Computed values

Formula & System & Functional & Remark & Se–Se distance between the attacked center and the leaving atom [Å] & Interatomic distance from the attacked Se center to the F of the reacting molecule [Å] & Distance between the F of the molecule and the transferred H [Å] & Distance of the transferred hydrogen atom from the leaving selenium atom [Å] \\
\hline
non-crystalline GeSe$_{2}$ & reaction Se-Se + HF → Se-F + H-Se of one molecule with one Se-Se bond, at one 2.36 Å bond picked as typical, with the attacked Se bonded to 1 Se and 1 Ge, and the leaving Se to 1 Ge and 1 Se at an angle of 98° to the bond, with the molecule beside it, before it reacts & r2SCAN+rVV10 & a learned potential made the glass & 2.37 & 5.03 & 0.95 & 2.32 \\